Simulation summary

r²SCAN+rVV10 predicts that ordered AlSb₀.₇₅As₀.₂₅ [#121] has a G-modulus of 35 GPa and an E of 88 GPa.